r2SCAN meta-GGA predicts that LaMg₂Pd₉ (P4/mmm) has an absorption cross section per unit volume of a small sphere in water from 400 to 700 nm of 16 μm²/μm³ and an absorption cross section per unit volume of a small sphere in water from 700 to 1350 nm of 6.6 μm²/μm³.

r2SCAN meta-GGA predicts that Er₅Tl₃ (I4/mcm) has an absorption cross section per unit volume of a small sphere in water from 400 to 700 nm of 22 μm²/μm³ and an absorption cross section per unit volume of a small sphere in water from 700 to 1350 nm of 5.2 μm²/μm³.

r²SCAN+rVV10 gives EuYb2SbBr3 (P4/mmm) an absorption cross section per unit volume of a small sphere in water from 400 to 700 nm of 9.5 μm²/μm³ and an absorption cross section per unit volume of a small sphere in water from 700 to 1350 nm of 5.2 μm²/μm³.

r²SCAN+rVV10 predicts that La₈P₃OSe₄ (R-3m) has an absorption cross section per unit volume of a small sphere in water from 400 to 700 nm of 9.8 μm²/μm³ and an absorption cross section per unit volume of a small sphere in water from 700 to 1350 nm of 26 μm²/μm³.

r2SCAN meta-GGA gives RhPdZnSn (F-43m) an absorption cross section per unit volume of a small sphere in water from 400 to 700 nm of 23 μm²/μm³ and an absorption cross section per unit volume of a small sphere in water from 700 to 1350 nm of 9.2 μm²/μm³.

r2SCAN meta-GGA predicts that Y₆MgZn₂ (Immm) has an absorption cross section per unit volume of a small sphere in water from 400 to 700 nm of 25 μm²/μm³ and an absorption cross section per unit volume of a small sphere in water from 700 to 1350 nm of 5.6 μm²/μm³.

r2SCAN meta-GGA predicts that Y2PdAg3 (Pmm2) has an absorption cross section per unit volume of a small sphere in water from 400 to 700 nm of 31 μm²/μm³ and an absorption cross section per unit volume of a small sphere in water from 700 to 1350 nm of 4.2 μm²/μm³.

r²SCAN+rVV10 gives LaZrSe₃ (Cmcm) an absorption cross section per unit volume of a small sphere in water from 400 to 700 nm of 6.1 μm²/μm³ and an absorption cross section per unit volume of a small sphere in water from 700 to 1350 nm of 9.0 μm²/μm³.

r2SCAN meta-GGA predicts that NdRh₃Si₂ (P6/mmm) has an absorption cross section per unit volume of a small sphere in water from 400 to 700 nm of 20 μm²/μm³ and an absorption cross section per unit volume of a small sphere in water from 700 to 1350 nm of 3.9 μm²/μm³.

r2SCAN meta-GGA predicts that MgNi2RhB (P4/mmm) has an absorption cross section per unit volume of a small sphere in water from 400 to 700 nm of 21 μm²/μm³ and an absorption cross section per unit volume of a small sphere in water from 700 to 1350 nm of 3.0 μm²/μm³.

r²SCAN+rVV10 gives La4SiSe2S (P2/m) an absorption cross section per unit volume of a small sphere in water from 400 to 700 nm of 18 μm²/μm³ and an absorption cross section per unit volume of a small sphere in water from 700 to 1350 nm of 17 μm²/μm³.

r2SCAN meta-GGA gives LuRu2Si2 (I4/mmm) an absorption cross section per unit volume of a small sphere in water from 400 to 700 nm of 18 μm²/μm³ and an absorption cross section per unit volume of a small sphere in water from 700 to 1350 nm of 8.0 μm²/μm³.

r2SCAN meta-GGA gives Rh4Ge3As (Pm) an absorption cross section per unit volume of a small sphere in water from 400 to 700 nm of 11 μm²/μm³ and an absorption cross section per unit volume of a small sphere in water from 700 to 1350 nm of 3.6 μm²/μm³.

r2SCAN meta-GGA predicts that Mg2PtAg (P4/mmm) has an absorption cross section per unit volume of a small sphere in water from 400 to 700 nm of 20 μm²/μm³ and an absorption cross section per unit volume of a small sphere in water from 700 to 1350 nm of 2.5 μm²/μm³.

r2SCAN meta-GGA gives Y2PtZn5 (Cmcm) an absorption cross section per unit volume of a small sphere in water from 400 to 700 nm of 25 μm²/μm³ and an absorption cross section per unit volume of a small sphere in water from 700 to 1350 nm of 3.1 μm²/μm³.

r2SCAN meta-GGA gives YCu₁₁Si (C2/m) an absorption cross section per unit volume of a small sphere in water from 400 to 700 nm of 19 μm²/μm³ and an absorption cross section per unit volume of a small sphere in water from 700 to 1350 nm of 3.1 μm²/μm³.